Computed values

diffusion of the Al vacancy along the Σ5 (310)[001] symmetric tilt grain boundary in θ-CuAl2 by RPBE (remark: not checked against measurements) => segregation energy from the same defect in bulk CuAl2 (negative if bound) -0.77 eV